Formula; Symmetry; System; Functional; Result
SrMg11Pt; C2/m; La substitutional on Sr (La_Sr), substituted fraction x = 1/4; GGA-PBEsol; substitution energy -0.30 eV
Y4RhAl; F-43m; -; r²SCAN; formation energy -0.56 eV per atom